Computed values

Within r2SCAN+rVV10, the etch step (*Ge)(*GeH)2Ge(CH3) + HCl(g) → (*Ge)(*GeH)GeCl(CH3) + *GeH2 (HCl breaking the Ge-Ge chain bond) on H-Ge(110) surface with each top Ge atom singly terminated (1.36 nm² supercell) is found to have a Ge-Cl distance at the transition state (a bond that the reaction forms) of 3.19 Å, a Ge-H distance at the transition state (a bond that the reaction forms) of 1.66 Å, a chlorine–hydrogen separation in the transition state for the bond that breaks of 2.23 Å, a TS bond distance of the Ge–Ge bond cleaved in the reaction of 3.09 Å and a lower bound on the imaginary frequency of the transition state of 235 cm^-1.